First-principles data

Task: estimate the DFT (r2SCAN) result for the (102) facet of AlFe₂Ir₄Mg (space group #141).
Answer: γ_surf 2.42 J/m^2

Task: estimate the DFT (r2SCAN) result for Ba₃CaGeN₄ (space group #5).
Answer: crystal density 5.37 g/cm³, energy relative to competing phases 36 meV atom⁻¹ and E_coh 4.21 eV/atom